Task: estimate the HSE12 result for S substituting for O (next to 1 Cr) in CrIn2SbO8 (Cmmm) (1 in 16) (remark: doubtful: the cells may differ in a second way, such as a distortion that only some of them made, so their differences needn't come from the stated change).
Answer: calculated widest gap near the Fermi level 1.544 eV and calculated gap between filled and empty levels 1.544 eV

Q: What does DFT-HSE06 give for Ni7LiCu4 (Pmm2, orthorhombic) (remark: doubtful: it includes the strain energy of another functional's geometry)?
A: The formation energy is 0.00 eV per atom.

Q: What does DFT-r2SCAN give for Y2IrNiAl (Imm2)?
A: The lattice constant a is 4.147 Å, the lattice constant b is 8.463 Å, the lattice constant c is 5.540 Å, the density is 7.783 g/cm³, the mean distance to the nearest neighbour is 2.672 Å and the shortest distance between two atoms is 2.498 Å.

Q: What does DFT-PBEsol give for the (100) surface of SrAu2SnS4 (I222) (12.9 Å film)?
A: The surface energy is 0.46 J/m².

Q: What does r2SCAN+rVV10 give for neutral Bi_{Ni} (site 3 of 3) in Y4Ni3Bi8 (P-4m2, tetragonal) (calculated in a cell of 30 atoms) (remark: doubtful)?
A: The density of states within about 0.4 eV of the Fermi level is 0.471 states/eV per atom.

Task: estimate the DFT-r2SCAN result for a neutral Mn-on-Co antisite in Mn4Co3 (R-3) (28-atom cell).
Answer: mean outward shift of the defect site's first shell of neighbours 0.079 Å and largest shift of a host atom 0.106 Å

Q: What does DFT-r2SCAN give for Rb_{Cs} in Cs2VCl4Br2 (I4/mmm, tetragonal) (substituted fraction x = 1/8) (remark: doubtful: the reference from which the result counts may be unsound)?
A: The substitution energy is -0.39 eV.

Task: estimate the DFT-HSE06 result for Cs4H3Br (Pmmm, orthorhombic) (remark: doubtful).
Answer: hole mass (harmonic mean over directions) 0.955 m_e

Q: What does AM05 give for a neutral H interstitial in TaPt2 (Immm) (27-atom cell, Ta-rich) (remark: doubtful: it includes the strain energy of another functional's geometry)?
A: The formation energy is 0.38 eV.

Task: estimate the optB88-vdW result for TaVSi2As2 (P4mm, tetragonal).
Answer: density of states within about 0.4 eV of the Fermi level 0.279 states/eV per atom

Task: estimate the DFT-HSE06 result for MgCd4Se2Te3(010) (Cm, monoclinic) (4.5 Å thick layer).
Answer: calculated band gap 2.93 eV

Q: What does rev-vdW-DF2 give for Zn_{Cu} in SrAuCuSi2 (I-4m2, tetragonal) (substituted fraction x = 1/5) (remark: doubtful: it includes the strain energy of another functional's geometry)?
A: The substitution energy is -0.03 eV.

Task: estimate the DFT-HSE06 result for Si_{C} (next to 3 Ta and 3 V) in HfTaVC2 (R3m, rhombohedral) (substituted fraction x = 1/14) (remark: doubtful: it includes the strain energy of another functional's geometry).
Answer: substitution energy 3.02 eV

Task: estimate the PET-MAD-S 1.6+D3(BJ) (machine-learned potential) result for Al2S2Se (C2/m, monoclinic).
Answer: volume 21.0 Å³ per atom

Q: What does rVV10 give for a sheet of Hf3Ti2S4Se6 (Cm, monoclinic) (number of layers: 1)?
A: The ionization energy is 5.64 eV.

Q: What does PET-OMAD-S (machine-learned potential) give for Ca2ZrSnS6 (P2_1/c, monoclinic)?
A: The volume is 21.6 Å³ per atom.